uncovered AlN (10-10) crystal face, etch step *NH2 + *NH → *N + NH3(g) (NH3 forming from NH2 and a neighbouring NH; once the site has reacted with 3 HBr), supercell cross-section 0.93 nm²
functional: rev-vdW-DF2//r²SCAN+rVV10
remark: not checked against measurements; a better way to the gas may need less
energy required to desorb the volatile reaction product: 1.40 eV